When the tetragonal ordered Hf0.5Ti1.5Mn (101) surface (space group P4/mmm) (film thickness 8.6 Å) is calculated with rMS-RPBEl (remark: doubtful: it includes the strain energy of another functional's geometry), the surface energy is 1.8 J/m².
When tetragonal Al2SbBi (space group I-42d) is calculated with sX-LDA, the computed smallest direct gap is 0.749 eV.
When substitutional Mg on the Zn site in cubic Cu6ZnO8 (space group Fm-3m) (1 of 4 replaced) is calculated with r2SCAN, the lattice constant a is 8.999 Å, the mean distance from the doped site to its 8 nearest neighbours is 2.202 Å and the change in volume per atom is -0.093 %.
We ran optB88-vdW on the monoclinic In2B2As3Sb (010) surface (space group Cm) (film thickness 7.4 Å) and found that its electron affinity is 4.3 eV.
When a neutral F vacancy in Rb2TeO2F4 (space group I4/m) (36-atom cell, from the pure elements) is calculated with MS0 (remark: doubtful: it includes the strain energy of another functional's geometry), the formation energy is 3.6 eV.
We ran r2SCAN on a neutral missing Ni atom in tetragonal TaRh2Ni (space group I4/mmm) (32-atom supercell) and found that its mean outward shift of the defect site's first shell of neighbours is -0.004 Å and its largest shift of a host atom is 0.024 Å.
When the tetragonal Ba4Mg5Y (110) surface (space group P4/mmm) (film thickness 5.8 Å) is calculated with optB88-vdW, the work function is 1.3 eV.
We ran r2SCAN on monoclinic In2Ga2Te3S3 (space group Cm) and found that its mean electron effective mass is 0.18 electron masses.
We ran r2SCAN on tetragonal Pd3Te (space group I-4) and found that its density of states within about 0.4 eV of the Fermi level is 0.405 states/eV per atom.
When a (11-20)-cut slab of FrLuS2 (≈8-Å-thick layer, indices in the ordered crystal's lattice basis) is calculated with HISS, the electron affinity is 1.5 eV.
We ran PET-MAD-S 1.6 (machine-learned potential) on cubic Zr6AgGa (space group Pm-3) and found that its volume is 21 Å³ per atom.
We ran r2SCAN+rVV10 on InSbGeTe4 (space group R3m) and found that its computed smallest direct gap is 0.802 eV.
We ran PBEsol on the orthorhombic Ca2ZrO4 (100) surface (space group Pbam) (film thickness 8.5 Å) and found that its ionization potential is 5.7 eV.
When the tetragonal TbNi2P2 (100) surface (space group I4/mmm) (film thickness 5.7 Å) is calculated with PBEsol+SOC, the surface energy is 1.8 J/m².
When Mn4Co8Pb3Sb (space group Pm-3m) is calculated with PBEsol, the density of states within about 0.4 eV of the Fermi level is 0.465 states/eV per atom, the spin polarisation near the Fermi level is 29.26 %, the largest spin moment on one atom is 3.386 μB and the energy of mixing from MnCo2Pb and MnCo2Sb in the Fm-3m structure is -12.42 meV/atom.
When a neutral missing In atom in monoclinic In2Ga3PAs4 (space group Cm) (30-atom supercell, elemental reference states) is calculated with LDA (remark: doubtful: it includes the strain energy of another functional's geometry), the formation energy is 3.4 eV.
We ran TM on P substituting for Hg in stannite Cu2HgGeS4 (space group I-42m) (1 in 4) (remark: doubtful: the moment doesn't fit the electron count, so bands are partly filled on this k-mesh) and found that its net spin moment of the cell is 0.897 μB and its largest spin moment on one atom is 0.246 μB.
When orthorhombic Cu2SiSeTe2 (space group Cmc21) is calculated with PBEsol+D3, the formation energy is -0.1 eV per atom.
We ran PET-OMAD-S (machine-learned potential) on TaNb2Si2 (space group P4/mbm) and found that its volume is 16 Å³ per atom.
When a neutral N interstitial in orthorhombic GaAlNP (space group Pmn21) (32-atom supercell, elemental reference states) is calculated with r2SCAN (remark: doubtful: it includes the strain energy of another functional's geometry), the formation energy is 0.7 eV.
When neutral Al on the Co site in hexagonal CoAl3 (space group P63/mmc) (32-atom supercell) is calculated with AM05, the density of states within about 0.4 eV of the Fermi level is 0.342 states/eV per atom.
We ran PBEsol on BaVN3 (space group Cmcm) and found that its lattice constant a is 4.245 Å, its lattice constant b is 12.57 Å, its lattice constant c is 5.714 Å, its density is 5.015 g/cm³, its mean distance to the nearest neighbour is 1.818 Å and its shortest distance between two atoms is 1.313 Å.
When a neutral missing Nb atom (site 3 of 5) in monoclinic TaNb5As2P4 (space group Cm) (36-atom supercell, elemental reference states) is calculated with HSE06 (remark: doubtful: it includes the strain energy of another functional's geometry), the formation energy is 5.4 eV.
When tetragonal Ca4GeS5 (space group I4) is calculated with PET-OMAD-S (machine-learned potential), the elastic constant C44 is 26.62 GPa, the Poisson's ratio (Hill average) is 0.233, the longitudinal speed of sound in a polycrystal is 5.984 km/s, the transverse speed of sound in a polycrystal is 3.529 km/s and the elastic Debye temperature is 415.6 K.